HSE06 on r²SCAN geometries predicts that an O atom (bonded to 2 In and 1 Ga; 2.86 Å from the defect) at interstitial H (charge +1; as a hydroxyl; nearest metals Ga at 2.2 Å, Ga at 2.5 Å, In at 2.7 Å, In at 2.8 Å and Ga at 2.8 Å) in amorphous indium gallium oxide with an atomic In:Ga ratio of 2:1 (remark: such values missed their lab check; a learned potential made the glass) has a quadrupole coupling C_Q of ¹⁷O of 3.58 MHz.
harmonic transition-state theory on optB88-vdW//rev-vdW-DF2 predicts that the elementary step Si2H6* → SiH3SiH2* + H* on CoSi2(111) (Si termination) with acac pre-adsorbed at 3.4 per nm² (1.49 nm² cell, acac: acetylacetonate) (remark: the same calculation in rev-vdW-DF2 missed its lab check on clean surfaces' barriers; the layer has a lower arrangement that the search missed; the surface itself rearranges; the layer rearranges into a higher form than its reference, and a lower one may exist) has a log10 of the forward rate constant in s⁻¹ (200 °C) of -5.8, a log10 of the forward rate constant in s⁻¹ (300 °C) of -3.0, a log10 of the forward rate constant in s⁻¹ (400 °C) of -1.0 and a log10 of the reaction probability per collision from the gas (300 °C, if the layer doesn't block it) of -14.8.
r²SCAN ΔSCF predicts that substitutional Sn neighboring substitutional Bi (Sn_Ge–Bi_Ge) in diamond-cubic germanium (Fd-3m, #227) (at the measured lattice, charge +1, atom: Sn with 3 Ge at 2.57 Å and 1 Bi at 2.81 Å, part of the defect) (remark: such values missed their lab check, which had only other elements; one k-point can split like atoms by about 0.3 eV) has a core-level Sn 3d binding-energy shift (relative to Sn on Ge's site at charge 0) of 0.36 eV, an initial-state part of the Sn 3d shift (relative to Sn on Ge's site at charge 0) of 0.40 eV and a final-state (screening) part of the Sn 3d shift (relative to Sn on Ge's site at charge 0) of -0.04 eV.
B3LYP-D4/C-PCM with 12 explicit outer waters predicts that [Hf(C2H3O2)(OH)2(H2O)4]⁺(aq) (dodecahedral, singlet, ligand bound by 2 carboxyl O; ligand, in any protonation state: acetate) has a mean bond length from Hf to the ligand's carboxyl O of 2.353 Å, a mean bond length from Hf to hydroxide of 2.060 Å, a mean bond length from Hf to water of 2.290 Å, a number of hydrogen bonds donated to the outer waters of 8 and a number of hydrogen bonds accepted from the outer waters of 6.
r²SCAN with a full core hole gives an O atom (neighbours Ga at 1.83 Å (which has 4 O), Ga at 1.88 Å (4 O), In at 2.12 Å (5 O)) in amorphous phase of In-Ga-Zn-O with 2:3:1 cation stoichiometry (defect-free, quenched sample 7, 1 eV broadening, energy scale calibrated to ZnO's measured peak) (remark: not checked against measurements; a learned potential made the glass) a peak cross-section of the O K-edge absorption (1st of 2 peaks) of 1.10 Mb and a peak cross-section of the O K-edge absorption (2nd of 2 peaks) of 1.43 Mb.
HSE06-D3(BJ) on r²SCAN+rVV10 geometries gives one O atom on free-standing monolayer h-BN with a single B vacancy whose 3 rim atoms are replaced by O (where it lands) a calculated gap between the filled and empty levels at Γ (in a periodic sheet of 71 atoms) of 5.20 eV.
r²SCAN+rVV10 gives the etch step (*Si)2(*SiI)SiI + H(g) → Si-H-Si, with the radical bridging the two atoms whose bond has parted (H• breaking the Si-Si back bond) on I/Si(100)-(2×1) with I-Si-Si-I dimers (1.18 nm² cell) (remark: includes the strain of a crowded layer) a change in the cell's outward dipole (after the step, with any gaseous product gone, from the surface before the step) of 0.02 e Å.
CCSD(T)//ωB97X-D3(BJ) predicts that Ta(CH3)3Cl2 + N2H4 → Ta(NH2NH)(CH3)3Cl + HCl (gas-phase protonolysis) (remark: the same calculation in ωB97M-V missed its lab check on transition metals' reaction enthalpies) has a reaction enthalpy at 298 K of 2.7 kJ/mol.
DFT-r2SCAN gives wurtzite ZnO with Si on 4.17% of the cation sites and compensating vacancies on 4.17% of the cation sites (stress-free, one quasi-random Zn44Si2O48 cell, uniform polarization reversal through the layered hexagonal structure) (remark: the same calculation in r2SCAN+rVV10 missed its lab check; real films switch at far lower fields) an intrinsic coercive field from the path's steepest slope (forward) of 19.9 MV/cm and an intrinsic coercive field from the path's steepest slope (backward) of 19.9 MV/cm.
DFT-HSE06 predicts that Ga on Si's site next to a vacancy of Si in 4H-SiC (P63mc) (on the hexagonal site of Si and the hexagonal site of Si, net spin 1 μB at charge 0 and 2 μB at charge -1, in a metastable form at charge -1) (remark: the same atoms are lower as another defect; may be a broken-symmetry spin state; the spin is unsure; the pair isn't bound at some charges; such values missed their lab check) has a relaxation energy (charge 0, from the geometry of charge -1) of 0.28 eV, a Huang Rhys factor (charge 0, from the geometry of charge -1) of 4.8, an effective phonon energy (charge 0, along the 0/-1 configuration coordinate) of 46 meV, a relaxation energy (charge -1, from the geometry of charge 0) of 0.32 eV, a Huang Rhys factor (charge -1, from the geometry of charge 0) of 5.5 and an effective phonon energy (charge -1, along the 0/-1 configuration coordinate) of 48 meV.
HSE06 ΔSCF on r²SCAN+rVV10 geometries predicts that a C atom (bonded to H and 2 C; one of 3 alike) of intact adsorbed pyridine on hydroxylated wurtzite ZnO(0001) with a bridging OH density of 5.6 × 10¹⁴ cm⁻² (coverage 0.92 per nm²) (remark: not checked against measurements; the slab has an unscreened polarization field; a bond of the surface opens; less sure, as electrons probably drifted into a level that the hole pulls down) has a core-level C 1s binding-energy shift (relative to C bonded to H and 2 C in gaseous pyridine, a mean over 3 such atoms) of -1.18 eV.
DFT-r2SCAN predicts that C interstitial close to the Si(001)/Si4O5N2 interface (0.7 Å into the Si from interface 2, bonded to 1 H + 3 Si at charge +2, bonded to 3 Si at charge -2) (remark: one site in one model; the defect moves or rebonds away from this site; the same calculation in HSE06 missed its lab check) has an effective correlation energy U (charge +1) of 1.22 eV.
DFT-HSE06 predicts that vacant N site near the boundary between Al2O3 and Al0.25Ga0.75N(0001) (0.9 Å into the Al0.25Ga0.75N from interface 2, the N face, (000-1), of Al0.25Ga0.75N against Al2O3, at a site bonded to 1 Al + 3 Ga) (remark: one site in one model) has a net spin moment (charge state 0) of 1 μB, a shortest distance across the vacancy, Ga-Ga (charge state 0) of 2.82 Å and a largest Hirshfeld spin of one atom, on Ga (charge state 0) of 0.22 μB.
r²SCAN on r²SCAN+rVV10 geometries predicts that a Cl atom (in C3H9ClSbSiTe; bonded to Sb) of the adsorbed product of the step O-SbCl2* + Te(SiMe3)2 → O-SbCl(Te(SiMe3))* + SiMe3Cl (earlier: SbCl3 binds at O-H and loses Cl as HCl) on α-cristobalite SiO2(101) surface with 4.9 single silanol groups per nm² (coverage 0.61 per nm²) (remark: the product may have lower forms) has a Bader charge of Cl (ground state) of -0.59 e.
DFT-HSE06 predicts that Mg on C's site next to O on C's site in C (Fd-3m) (charge +2, spin 1, about C3v symmetry) has a net spin on all the C atoms of 1.87 electrons, a net spin on all the Mg atoms of 0.13 electrons and a net spin on all the O atoms of 0.00 electrons.
HSE06 ΔSCF gives an O atom (bonded to 2 Si at 1.62 to 1.63 Å with an angle of 149°; 2.7 Å from the defect's centre; at the Si0.75Ge0.25/SiO2 interface at the channel's lower face) at a Si dangling bond (backed by two Ge and one O) with added CH3 (charge 0; 1.1 Å into the amorphous SiO2 from the Si0.75Ge0.25/SiO2 interface at the channel's lower face) in a stack of HfO2/SiO2/Si0.75Ge0.25(001) (channel strained to Si) (remark: atoms' shifts narrowly missed their lab check; one small model of the interface; the alloy is an ordered stand-in) a core-level O 1s binding-energy shift (relative to the mean line inside the amorphous SiO2 on the channel's upper face without the defect) of -1.30 eV.